First-principles data

At the DFT-r2SCAN level, NaBeCrS3 (Cmcm) shows a computed smallest direct gap of 1.73 eV.

According to DFT-HSE06, Ag2H2P2O7 (Fddd) has a computed smallest direct gap of 4.02 eV and a computed energy gap including spin-orbit interaction of 3.97 eV.